Simulation summary

[HSE06+D3] Mo2Se3Te (space group P2/m), nanosheet, 1 layer (remark: doubtful): IP = 5.81 eV